At the PET-OMAD-S (machine-learned potential) level, neutral V(Sb) in cubic Pd3Sb2S2 (I2_13) (28-atom cell, from the pure elements) shows an energy of formation of 1.03 eV.
At the PBEsol+DMFT level, orthorhombic TiAg2K2S4 (C222) shows a highest long-lived on-site d-electron moment in the paramagnetic (PM) phase of 0.015 μB and a largest unscreened (instantaneous) d-shell local moment of 1.517 μB.
According to PBEsol+D3(BJ), Se(As) (next to 2 Al and 2 B) in tetragonal AlBAs2 (P-4m2) (1 in 16) (remark: doubtful: it includes the strain energy of another functional's geometry) has a ΔE_sub of 0.44 eV.
At the PBEsol level, neutral V(Sr) (site 3 of 4) in tetragonal Mg2Sr3 (P4/mmm) (40-atom cell) shows a DOS near E_F (about ±0.4 eV) of 1.043 states/eV per atom.
At the r2SCAN level, Sb(Ta) in trirutile-type Ta2MgO6 (1 in 8) (remark: doubtful) shows a ΔE_sub of 5.42 eV.
At the HSE06 level, orthorhombic Ga3BP4 (Pmm2) shows a formation energy of -0.37 eV atom⁻¹.
At the r2SCAN level, Zn substituting for Ga in TaMn2Ga (P4/mmm) (1 in 8) shows a ΔE_sub of 0.48 eV.
According to HSE06, a (11-20)-oriented surface of rhombohedral PbMgSe2 (R3m) (12.0 Å film) has a specific surface energy of 0.29 J/m^2.
At the HSE06 level, trigonal Sc2Se (P-3m1) shows a DOS near E_F (about ±0.4 eV) of 0.860 states/eV per atom.
At the PBEsol+SOC level, a (110)-oriented surface of triclinic CrSr2BaF8 (P-1) (3.5 Å film) shows a magnetic moment per atom of 0.33 μB/atom.
At the PBEsol level, a (001)-oriented surface of cubic RhCaP (P2_13) (9.2 Å film) shows a DOS near E_F (about ±0.2 eV) of 0.593 states/eV per atom.
At the r²SCAN+D3(BJ) level, an ultrathin sheet of rhombohedral PdNa2Cl6 (R-3) (3 layers) shows an energy of cleavage of 0.25 J/m^2.
At the PBEsol level, a (10-10)-oriented surface of trigonal PbCa2Br6 (P-31m) (12.6 Å film) shows a valence band maximum below the vacuum level of 6.41 eV.
At the PBEsol level, monoclinic Lu4SO7 (Cm) shows a G_VRH of 51.33 GPa, an E_Hill of 136.7 GPa, a highest Gamma-point phonon wavenumber of the calculated cell of 838.5 cm⁻¹, an alloy formation enthalpy from the C2/m parent compounds LuO2 and LuS2 of 195.5 meV per atom, a Poisson's ratio (Voigt–Reuss–Hill average) of 0.331 and a longitudinal wave velocity of the polycrystalline aggregate of 4.779 km s⁻¹.
According to rev-vdW-DF2, a (100)-oriented surface of tetragonal CuBaSi (P4/nmm) (8.3 Å film) has a workfunction of 3.10 eV.
According to HSE06, In(Mg) (13-fold site) in trigonal Ga2PtMg6 (P31m) (1 in 36) has a DOS near E_F (about ±0.4 eV) of 0.305 states/eV per atom.